DFT results

Within DFT-HSE06, Cd4ZnSTeSe3 (C2) (ε = +2.4% along [010], all other strain components zero) is found to have a computed smallest direct gap of 1.409 eV. Within HISS, Cs2Na2Mg4Sb3As (I4mm) is found to have a computed smallest direct gap of 1.535 eV, a hole mass (harmonic mean over directions) of 0.515 m_e, a shear modulus (Hill average) of 9.51 GPa, a Young's modulus (Hill average) of 24.35 GPa, an elastic constant C11 of 45.36 GPa and an elastic constant C12 of 13.27 GPa. Within DFT-HSE06, AlPb2TaO6 (I4/m) (constrained to the ScPb2TaO6 lattice) is found to have a computed smallest direct gap of 3.746 eV. Within GW (G0W0@PBE), Sc2In2P3F3 (C2) (-3% uniaxial strain along [010]) is found to have a computed smallest direct gap of 1.307 eV.